DFT results

Q: What does r2SCAN+rVV10 give for TaN (10-10) (P-6m2) on top of PrMg (100)?
A: The work of interfacial separation is 2.37 J m-2, the closest atomic contact across the interface is 2.37 Å and the CPD is 2.88 eV.

Q: What does r2SCAN+rVV10 with HSE06 band edges give for Fm-3m BaTe(100) on P-4m2 Ga2AsP(001) [zincblende (100)]?
A: The E<sub>v</sub>(BaTe) - E<sub>v</sub>(Ga<sub>2</sub>AsP) is -0.61 eV and the E<sub>c</sub>(BaTe) - E<sub>c</sub>(Ga<sub>2</sub>AsP) is -0.33 eV.